Task: estimate the DFT-PBE result for AuIn2 (C1) with In richness of 0.8.
Answer: spread of the work function 16 meV and mean surface stress 0.524 N/m